[DFT-HSE06] ordered Cd0.5Zn0.5Cl2, two-dimensional crystal, +0.5% biaxial strain in its plane: ionisation energy = 8.87 eV
[DFT-PBE] Ge2ZrTiO6 (Pmm2): ΔEf = -2.23 eV atom⁻¹
[DFT-PBEsol] CuPt-ordered In0.5Ga0.5As: lowest optical phonon frequency at Γ (imaginary shown as negative) = 45.81 cm⁻¹
[DFT-PBEsol] NbWC (P3m1): cell volume per atom = 13.0 Å³/atom
[DFT (LDA)] LaBiO3 (R3c), +2% uniaxial strain along [0001]: cell volume per atom = 16.6 Å³/atom
[HSE06@PBE] Zn2As2O7 (C2/m), +2% uniaxial strain along [010]: calculated minimum direct energy gap = 4.380 eV
[DFT-PBEsol] Mo (Im-3m): electronic density of states near the Fermi level (within about 0.2 eV) = 0.625 states/eV per atom, mean carrier speed at the Fermi energy = 7.925 10⁵ m/s, GH = 125.2 GPa, VRH Young's modulus = 326.7 GPa, C11 = 488.5 GPa, C12 = 173.4 GPa [expt.: shear modulus 120 GPa (bcc), Young's modulus 324 GPa (bcc, 298 K), C11 460 GPa (single crystal, 293 K, ultrasonic), C12 176 GPa (bcc)]
[PBE+D3(BJ)] Zr4S3Se3Te2 (Pm), on the lattice of Mo4S3Se3Te2: average nearest-neighbor distance = 2.568 Å, average distance from the Zr site to its 6 nearest neighbors = 2.655 Å
[MACE-MPA-0 (machine-learned potential)] Mo2Ru3Ag3 (Amm2): bulk modulus K = 153 GPa
[DFT-PBE] VMo2Mn6Ni3 (R-3m): net spin moment = 0.64 μB/atom
[DFT-PBE] MnFeAs (P4/nmm), +1.5% uniaxial strain along [110]: net spin moment = 0.00 μB/atom
[DFT-PBE] NaLiAs2F12 (R-3m), at 3 GPa: cell volume per atom = 14.3 Å³/atom